Computed values

[MS-B86bl] monoclinic Ni3Zn2B (C2/m): density of states within about 0.4 eV of the Fermi level = 0.404 states/eV per atom
[rev-vdW-DF2] monoclinic Pt2SSe2Te (Pm), Sb-on-Te substitution (Sb_Te) (site 2 of 2), 1 in 4: density of states within about 0.4 eV of the Fermi level = 0.242 states/eV per atom
[BEEF-vdW] tetragonal Ca2AgIn8 (P4/mmm): density of states within about 0.4 eV of the Fermi level = 0.449 states/eV per atom
[hybrid DFT (HSE06)] orthorhombic CaAu2 (Imma): density of states within about 0.4 eV of the Fermi level = 0.276 states/eV per atom
[DFT (r2SCAN)] hexagonal Y3MnAl3Si2 (P-62m) (remark: not the ground state): density of states within about 0.4 eV of the Fermi level = 0.439 states/eV per atom, spin polarisation near the Fermi level = -18.76 %, largest spin moment on one atom = 3.137 μB
[DFT (r2SCAN)] tetragonal Sc2MnAgC (P4/mmm), neutral Mn vacancy (V_Mn), 30-atom cell (remark: not the ground state): density of states within about 0.4 eV of the Fermi level = 0.511 states/eV per atom, spin polarisation near the Fermi level = -3.17 %, net spin moment of the cell = 14.13 μB, largest spin moment on one atom = 3.220 μB
[vdW-DF3-opt1] monoclinic Cu8Al3 (C2/m): density of states within about 0.4 eV of the Fermi level = 0.274 states/eV per atom
[DFT (r2SCAN)] Y2Pd5SiGe (P4mm): density of states within about 0.4 eV of the Fermi level = 0.340 states/eV per atom, energy of mixing from Y2Pd5Si2 and Y2Pd5Ge2 in the P4/mmm structure = -1.657 meV/atom
[DFT (PBEsol)] orthorhombic LaNi4Si (Cmmm), Hf-on-La substitution (Hf_La), 1 in 6: density of states within about 0.4 eV of the Fermi level = 0.625 states/eV per atom
[DFT (r2SCAN)] trigonal Y6CoSn2 (P31m) (remark: doubtful: the average over energy may be far from the value at the Fermi level itself, and can even change the other way): density of states within about 0.4 eV of the Fermi level = 1.099 states/eV per atom
[DFT (r2SCAN)] cubic Fr2KAgF6 (Fm-3m), neutral Fr vacancy (V_Fr), 30-atom cell (remark: doubtful: the average over energy may be far from the value at the Fermi level itself, and can even change the other way): density of states within about 0.4 eV of the Fermi level = 0.468 states/eV per atom
[SOGGA] tetragonal Rh3In (I4/mmm): density of states within about 0.4 eV of the Fermi level = 1.062 states/eV per atom
[DFT (r2SCAN)] rhombohedral Ca4Y3ScTe8 (R-3m), Ta-on-Y substitution (Ta_Y), 1 in 6: density of states within about 0.4 eV of the Fermi level = 0.375 states/eV per atom
[SG4] monoclinic BaCa3Al8 (Cm), Sn-on-Al substitution (Sn_Al) (site 2 of 4), 1 in 24: density of states within about 0.4 eV of the Fermi level = 0.509 states/eV per atom
[rVV10] VIr3 (Pm-3m): density of states within about 0.4 eV of the Fermi level = 0.730 states/eV per atom
[DFT (PBEsol)] orthorhombic Au3Ag2BiIn2 (Fmmm): density of states within about 0.4 eV of the Fermi level = 0.313 states/eV per atom, highest zone-centre vibration of the computed cell = 153.4 cm⁻¹
[r²SCAN+SOC] orthorhombic ZrTiN (Pmmn): density of states within about 0.4 eV of the Fermi level = 0.663 states/eV per atom
[DFT (r2SCAN)] rhombohedral Ba6IrPt2 (R-3), Ag-on-Ir substitution (Ag_Ir), 1 in 4: density of states within about 0.4 eV of the Fermi level = 0.646 states/eV per atom
[DFT (r2SCAN)] hexagonal Hf6ZnGa2 (P-62m), neutral Zn antisite on the Ga site (Zn_Ga), 27-atom cell: density of states within about 0.4 eV of the Fermi level = 0.857 states/eV per atom
[DFT (PBEsol)] trigonal Ag2Cu5Al5 (P3m1): density of states within about 0.4 eV of the Fermi level = 0.314 states/eV per atom
[DFT (r2SCAN)] rhombohedral Y4PdAg2Ga (R-3m), Cd-on-Ga substitution (Cd_Ga), 1 in 4: density of states within about 0.4 eV of the Fermi level = 0.618 states/eV per atom
[MS0] B2 PdAl (Pm-3m): density of states within about 0.4 eV of the Fermi level = 0.329 states/eV per atom
[DFT (PBEsol)] tetragonal Sr2Ag5Ga3 (P-4m2), neutral Ga antisite on the Ag site (Ga_Ag) (site 2 of 4), 30-atom cell: density of states within about 0.4 eV of the Fermi level = 0.410 states/eV per atom
[DFT (r2SCAN)] triclinic Au5Al2 (P-1): density of states within about 0.4 eV of the Fermi level = 0.268 states/eV per atom
[hybrid DFT (HSE06)] tetragonal VCuGa2 (P4/mmm), neutral vanadium antisite on the Cu site, 32-atom cell: density of states within about 0.4 eV of the Fermi level = 0.239 states/eV per atom
[hybrid DFT (HSE06)] tetragonal Mo3B2 (P4/mbm), Al-on-Mo substitution (Al_Mo) (6-fold site), 1 in 18: density of states within about 0.4 eV of the Fermi level = 0.366 states/eV per atom
[rVV10] TaNb5C3Se6 (Cm): density of states within about 0.4 eV of the Fermi level = 0.268 states/eV per atom, energy of mixing from Nb2CSe2 and Ta2CSe2 in the R-3m structure = -1.668 meV/atom
[AM05] tetragonal MgMoPt6 (P4/mmm): density of states within about 0.4 eV of the Fermi level = 0.698 states/eV per atom
[r²SCAN+SOC] monoclinic Hf4Ti2Al3C3 (C2/c), B-on-C substitution (B_C) (site 2 of 2), 1 in 6: density of states within about 0.4 eV of the Fermi level = 0.374 states/eV per atom
[hybrid DFT (HSE06)] Sc3Ru2In3 (P-62m): density of states within about 0.4 eV of the Fermi level = 0.502 states/eV per atom
[DFT (PBEsol)] tetragonal Mg6VZnO8 (P4/mmm), Cl-on-O substitution (Cl_O) (next to 2 Mg, 2 V and 2 Zn), 6.25% Cl (remark: doubtful: the moment doesn't fit the electron count, so bands are partly filled on this k-mesh): density of states within about 0.4 eV of the Fermi level = 0.073 states/eV per atom, spin polarisation near the Fermi level = 40.70 %, net spin moment of the cell = 6.266 μB, largest spin moment on one atom = 2.268 μB
[SOGGA] tetragonal Mg2AuIn (P4/mmm), neutral B interstitial (B_i), 32-atom cell: density of states within about 0.4 eV of the Fermi level = 0.341 states/eV per atom